Computed values

compound, case, method, remark, VBM depth below vacuum [eV]
NaCl-type magnesium selenide, "(001) surface, 10.9 Å thick film", HSE06@PBE, -, 5.9
ferroelectric lithium metaniobate, "(11-20) surface, 5.1 Å thick film", PBE, -, 6.4
MoAsBr, 2D slab, LDA, doubtful, 6.0
InBi2SbTe3Se3, 2D slab, PBE, -, 5.4